Computed values

gaseous MgPh2⁻, doublet, anion of: diphenylmagnesium by ωB97X-D3(BJ) -> Mg–C distance (center to ligand) 2.164 Å, carbon–magnesium–carbon angle 114 degrees
transition state of the gas-phase protolysis MgCp2 + N2H4 → Mg(NH2NH)Cp + CpH, along the singlet reaction coordinate by ωB97X-D3(BJ) -> interatomic distance R(Mg-C) of the cleaving bond 2.54 Å, Mayer bond order (MBO) of the Mg–C bond being broken 0.53, interatomic distance R(H-N) of the cleaving bond 1.59 Å, Mayer bond order (MBO) of the H–N bond being broken 0.24, distance between the Mg and N atoms of the bond being made 1.99 Å, forming-bond Mg-N Mayer BO 0.76